DFT results

Crystal; Space group; Theory; Result
NaGdOSe; I-4m2; DFT (r2SCAN); distance to the next valence band of its spin 0.39 eV
KCuZnF6; Imma; DFT (r2SCAN); distance to the next valence band of its spin 0.00 eV
K3ReCl7; Cm; r2SCAN+rVV10; distance to the next valence band of its spin 0.04 eV
Tl2MnGeCl6; R-3; r2SCAN+U+rVV10; distance to the next valence band of its spin 0.42 eV
Rb2CaMnBr6; R-3; r2SCAN+U+rVV10; distance to the next valence band of its spin 0.00 eV
K3Y2PuS6; C2/m; r2SCAN+rVV10; "distance to the next valence band of its spin 0.10 eV; distance to the valence top of the other spin 1.49 eV"
Fr2WF6; I4/mmm; r2SCAN+U; distance to the next valence band of its spin 0.00 eV
BaLa3Mn4O10; Cc; r2SCAN+U; distance to the next valence band of its spin 0.48 eV
Bi2CdCoO6; P1; r2SCAN+U; distance to the next valence band of its spin 0.04 eV
CsPdCr2O8; P-3; DFT (r2SCAN); distance to the next valence band of its spin 0.83 eV
NiInTeO6; P4_2nm; r2SCAN+U; distance to the next valence band of its spin 0.05 eV
Zn2InCr3S8; R-3m; DFT (r2SCAN); distance to the next valence band of its spin 0.00 eV
K4Mn3F12; I4_1/amd; r2SCAN+U; distance to the next valence band of its spin 0.20 eV
LiMo3O8; C2/m; r2SCAN+U; distance to the next valence band of its spin 0.13 eV
Mn2AlCr3S8; R-3m; DFT (r2SCAN); distance to the next valence band of its spin 0.00 eV
Sr3Cu2O4Cl2; I4/mmm; DFT (r2SCAN); distance to the next valence band of its spin 0.00 eV
Ba3BiRuIrO9; Cc; DFT (r2SCAN); distance to the next valence band of its spin 0.00 eV
Rb3Pb2CoF9; P-3m1; r2SCAN+U; distance to the next valence band of its spin 0.00 eV
LiFeF3; P2_1/m; r2SCAN+U; distance to the next valence band of its spin 1.56 eV
Fr2RbVF6; R-3m; r2SCAN+U; distance to the next valence band of its spin 0.00 eV
ordered Rb0.5K0.5FeCl4; C2/m; r2SCAN+U+rVV10; distance to the next valence band of its spin 0.01 eV
PuSb4O12; Im-3; DFT (r2SCAN); "distance to the next valence band of its spin 0.00 eV; distance to the valence top of the other spin 0.14 eV"
KBaNpS4; I4mm; r2SCAN+rVV10; distance to the next valence band of its spin 0.38 eV
Sr4GdBiO8; P2/m; DFT (r2SCAN); distance to the next valence band of its spin 0.02 eV